Computed values

ωB97M-V//ωB97X-D3(BJ) predicts that gaseous P(tBu)Cl2 (name: (tert-butyl)dichlorophosphine) (remark: not checked against measurements) has an IE_ad of 8.69 eV, an adiabatic electron affinity EA_ad of 0.72 eV and an anion vertical electron detachment energy (VEDE) of 2.67 eV.
CCSD(T)//ωB97X-D3(BJ) predicts that the gas-phase dissociation MoBr(CO)2 → Mo(CO)2 + Br (remark: not checked against measurements; a ground state's spin is unsure) has a bond dissociation energy D_0 of 3.72 eV.
B2GP-PLYP-D3(BJ)//ωB97X-D3(BJ) predicts that the electron-induced dipolar dissociation of gaseous GaH$_{2}$F into F⁻ and GaH$_{2}$⁺ (remark: not checked against measurements) has a reaction threshold energy from thermochemistry at 0 K of 9.29 eV.
rev-vdW-DF2 predicts that Al(CH2CHCH2)I2 adsorbed on Al/Ni-terminated NiAl(110) (remark: a bond is so stretched that an adsorbate may be little more than its pieces; some starts fell apart, so it may be short-lived) has a ZPE change on adsorption of 0.01 eV, a net atoms-in-molecules (AIM) charge of the adsorbate of -0.02 e, an adsorption-induced work function change at a coverage of one adsorbate per 0.94 nm² of -0.42 eV and a highest harmonic vibrational frequency of the adsorbate of 3121 cm^-1.
r²SCAN+rVV10 predicts that antipolar orthorhombic (Pbca) HfO2 with In on 18.8% of the cation sites and compensating vacancies on 4.69% of the O sites (stress-free, one quasi-random Hf26In6O61 cell) has a mean net Bader charge of In of 1.99 e, a mean net Bader charge of Hf of 2.72 e and a mean net Bader charge of O of -1.36 e.
r²SCAN-D4/SMD//B3LYP-D4 predicts that the aqueous oxidation of the Ge-Si bond of Ge(SiH3)2F-SiH3 (a cluster model of SiGe) by H2O2 (3 further explicit waters, etchant at 1 mol/L, an alternative to the lowest path found, multistep oxidation) (remark: this method missed its lab check; ωB97M-V's barriers for Ge and SiGe are far above those from measured etch rates) has a free energy of activation ΔG$_{act}$ (25 °C, max. rise from reactants or any prior minimum) of 75.9 kJ mol⁻¹.
r²SCAN on r²SCAN+rVV10 geometries gives a Wulff-shaped particle of brookite (Pbca) TiO2 (with water at a chemical potential of -1.0 eV from a free molecule's energy at 0 K, from bulk and surface energies alone) (remark: the same calculation in r2SCAN+rVV10 missed its lab check; probably wrong, as the bulk phases come out in the wrong order) an equivalent sphere diameter above which it is more stable than the rutile (P42/mnm) phase (at that phase's density) of 9.3 nm.
HSE06 + a hydrogenic model with r²SCAN's band mass gives $\mathrm{Mg_{i}}$ in α-Ga$_{2}$O$_{3}$ (remark: a lower state may be missing; the host's gap may be too narrow; this method missed its lab check) a (2+/+) defect level above the top of the valence band of 4.57 eV, a (2+/+) defect level below the bottom of the conduction band of 0.07 eV, a (+/0) defect level above the top of the valence band of 4.62 eV and a (+/0) defect level below the bottom of the conduction band of 0.02 eV.
r²SCAN+rVV10 gives an O atom (bonded to C, and to Mg of the surface; one of 2 alike) of intact adsorbed CO2 on bare MgO(100) (coverage 0.71 per nm²) a length of the O–C bond of 1.24 Å, an adsorbate–surface O–Mg bond length of 2.14 Å and a height h above the top non-H atom of the adsorbate-free slab of 2.0 Å.
HSE06-D3(BJ)//r²SCAN+rVV10 gives the reaction [C5H7O2]* + Ru(tmm)(CO)3 → [C5H7O2]Ru(tmm)(CO)2* + CO (Ru(tmm)(CO)3 = tricarbonyl(trimethylenemethane)ruthenium) at a full inhibitor layer of acetylacetone (enol) (bound by Hacac + OH* → C5H7O2* + H2O; 2.8 per nm²), less one molecule per cell, on Cu$_{2}$O(100) with bridging OH at an areal density of 5.6/nm², standing in for copper's native oxide (1.43 nm² cell) (remark: not checked against measurements) a reaction energy from the separated reactants to the adsorbed products of 1.15 eV.
optB88-vdW//rev-vdW-DF2 gives SiBr$_{4}$ adsorbed on the TiSi$_{2}$ (131) facet terminated by silicon and titanium (C54 structure, a axis shortest, c axis longest) (remark: the same calculation in rev-vdW-DF2 missed its lab check on binding energies; a pose with a barely broken bond is lower; some starts fell apart, so it may be short-lived) a ΔG of adsorption at 200 °C and a pressure of 10 Pa, harmonic adsorbate model of 0.13 eV, a ΔG of adsorption at 300 °C and a pressure of 10 Pa, harmonic adsorbate model of 0.36 eV and a ΔG of adsorption at 400 °C and a pressure of 10 Pa, harmonic adsorbate model of 0.59 eV.
CCSD(T)//ωB97X-D3(BJ) gives the gas-phase dissociative ionization e⁻ + AsCl2(NEtMe) → AsCl2 + NEtMe⁺ (rearranged) + 2 e⁻ (remark: not checked against measurements) a reaction threshold energy from thermochemistry at 0 K of 7.86 eV.